Simulation summary

r²SCAN+rVV10 gives monoclinic yttrium scandium indium nitride YScIn$_{2}$N$_{4}$ (C2/m, No. 12) (under biaxial strain of +2.4% in the (001) plane, other dimensions fixed) a calculated energy gap of 1.95 eV.
r2SCAN meta-GGA predicts that tetragonal Pr$_{2}$Zr$_{2}$O$_{5}$S$_{2}$ (I4/mmm, No. 139) has a calculated energy gap of 0.89 eV.
DFT (PBEsol) predicts that cubic manganese metal (Fm$\bar{3}$m, No. 225) has a calculated energy gap of 0.00 eV. In experiments on Mn (phase not stated), the band gap is 0 eV (a metal, no gap).
RS-DDH predicts that monoclinic Mg$_{2}$SnGeO$_{6}$ (C2/m, No. 12) has a calculated energy gap of 5.08 eV.
DFT-LDA predicts that HgPb2Cl4 (C2/m) has a calculated energy gap of 1.85 eV.
AM05 gives rhombohedral intermetallic Sr$_{2}$Ca (R$\bar{3}$m, No. 166) a calculated energy gap of 0.00 eV.
HSE06 hybrid DFT predicts that tetragonal Na$_{5}$PS (P4/mmm, No. 123) has a calculated energy gap of 1.31 eV.
r²SCANh gives RbInSe (Cmcm) (+2% uniaxial strain along [010], other dimensions held) a calculated energy gap of 0.52 eV.
DD-r²SCANH gives ε-Bi2O3 (Pccn) (+3% biaxial strain in the (100) plane) a calculated energy gap of 4.05 eV. Experiment gives unstrained Bi2O3 (α) a band gap of 2.85 eV (indirect).
DFT-LDA predicts that trigonal titanium platinum selenide Ti$_{3}$PtSe$_{8}$ (P$\bar{3}$m1, No. 164) (cell parameters taken from Hf$_{3}$PtSe$_{8}$) has a calculated energy gap of 0.00 eV.
DFT (PBEsol) gives orthorhombic Ca$_{2}$Pd$_{4}$SiGeSb$_{2}$ (Amm2, No. 38) (cell parameters taken from Ca$_{2}$Pd$_{4}$SiGeAs$_{2}$) a calculated energy gap of 0.00 eV.
HSE06 hybrid DFT gives monoclinic Ga$_{4}$AlAs$_{3}$N$_{2}$ (C2, No. 5) (at 4 gigapascals) a calculated energy gap of 1.44 eV.